DFT results

r2SCAN+rVV10 predicts that PbTiO3 (110) (Pm-3m) with a W (110) (Pm-3n) overlayer has a shortest distance across of 1.90 Å and an interface dipole of 1.40 eV. r2SCAN+rVV10 predicts that LiAlSi (110) (F-43m) with an ErSb (100) (Fm-3m) overlayer has a shortest distance across of 2.63 Å and an interface dipole of 0.25 eV. r2SCAN+rVV10 gives Cmc21 WP2(111) on P-3m1 BaMg2As2(0001) a shortest distance across of 2.41 Å and an interface dipole of 1.20 eV. r2SCAN+rVV10 predicts that Li2O (111) (Fm-3m) with a PtSb (10-10) (P6_3/mmc) overlayer has a shortest distance across of 2.13 Å and an interface dipole of 1.92 eV. r2SCAN+rVV10 gives SiC (110) (F-43m) with an Au (111) (Fm-3m) overlayer a shortest distance across of 2.18 Å and an interface dipole of 0.22 eV. r2SCAN+rVV10 predicts that LaOF (101) (P4/nmm) with a W (110) (Im-3m) overlayer has a shortest distance across of 1.92 Å and an interface dipole of 1.54 eV. r2SCAN+rVV10 gives WS2 (0001) (P6_3/mmc) with a CuS2 (110) (Pa-3) overlayer a shortest distance across of 2.91 Å and an interface dipole of 0.17 eV. r2SCAN+rVV10 predicts that P4/nmm HfSiS(001) on P-43m Cu3VS4(100) has a shortest distance across of 2.36 Å.